Computed values

crystal, space group, functional, result
NaBa3IrO6, R-3c, r²SCAN, "bulk modulus divided by modulus of rigidity 2.12; speed of longitudinal sound waves 4.74 km s⁻¹; transverse acoustic velocity 2.55 km s⁻¹; average acoustic velocity 2.85 km s⁻¹; θ_D 336 K; κ_L,min 0.86 W m⁻¹ K⁻¹"
Rh₅GaAl₂, "Pbam, No. 55", r²SCAN, ε′(633 nm) -1.5; dielectric loss factor ε″ at 633 nm wavelength 25
Al₂WO₆, "P4₂/mnm, No. 136", r²SCAN, cell volume per atom 10 A^3/atom
NbPd₅Zn₄, "P4/mmm, No. 123", r²SCAN, N(E_F) 0.35 per eV per atom
KHgPuS₃, "Cmcm, No. 63", r2SCAN+rVV10, "hole effective mass along the c axis 2.0 m_0; a-axis hole mass m_h,a 6.5 m_0"
Pd₆AuSn, "P4/mmm, No. 123", r²SCAN, N(E_F) with SOC 0.69 per eV per atom
SrCaAl, Cmcm, r²SCAN, Sr 4d PDOS at E_F (states/eV/Sr atom) 0.65; Ca 3d PDOS at E_F (states/eV/Ca atom) 0.43; Al 3p PDOS at E_F (states/eV/Al atom) 0.69
CuMoTeO₆, "P2₁2₁2, No. 18", r2SCAN+U+rVV10, average net Bader charge per Cu atom 1.32 e; average net Bader charge per Mo atom 2.75 e; average net Bader charge per Te atom 2.46 e; average net Bader charge per O atom -1.09 e